DFT results

Task: estimate the DFT (PBEsol) result for Va_La⁰ in La2MgSi2 [#127] (periodic cell with 30 atoms).
Answer: density of states N(E) averaged over approximately EF ± 0.4 eV 0.579 states/eV per atom

Q: What does DFT-LDA give for a neutral Pd vacancy in a sheet of Pd2Se3 (20-atom cell)?
A: The work function Φ is 5.4 eV.

Q: What does r2SCAN meta-GGA give for the (110) surface of CuMg4Pt5 [#123] (8.3 Å thick)?
A: The ⟨dNN⟩ is 2.645 Å, the slab thickness between the outermost nuclei is 6.664 Å and the closest atom–atom distance is 2.538 Å.

Task: estimate the r2SCAN meta-GGA result for a neutral In vacancy in Ba3In3Ga2 [P63/mmc] (32-atom cell).
Answer: density of states N(E) averaged over approximately EF ± 0.4 eV 0.504 states/eV per atom